PBEsol run on Fe2AsBr (R3m) (remark: not the ground state) finished: magnetic moment = 1.04 μB/atom